Calculated properties

compound & space group & case & functional & result \\
\hline
Mg2Pt9Ni & P4/mmm, no. 123 & Zn-for-Mg substitution (Zn_{Mg}), 1 in 8 & r2SCAN & unit cell dimension a 3.897 Å; c-axis length 11.72 Å; average distance from the dopant site to its 12 nearest neighbors 2.758 Å; ΔV/V (per-atom volumes) 0.112 % \\
In5AlP3Sb3 & Cm, no. 8 & - & r2SCAN & unit cell dimension a 14.43 Å; unit cell dimension b 4.365 Å; c-axis length 12.32 Å \\
Sc4As2PSe & P2/m & - & r2SCAN & unit cell dimension a 6.652 Å; unit cell dimension b 3.842 Å; c-axis length 6.665 Å; theoretical density 4.543 g/cm³; average distance from each atom to its closest neighbor 2.699 Å; mean separation ⟨d⟩ between phosphorus and its 6 closest neighbors 2.688 Å \\
3R-silver gallium oxide & - & Hg-for-Ag substitution (Hg_{Ag}), 25% Hg & r2SCAN & unit cell dimension a 2.990 Å; c-axis length 19.02 Å; average distance from the dopant site to its 2 nearest neighbors 2.237 Å; ΔV/V (per-atom volumes) 2.528 % \\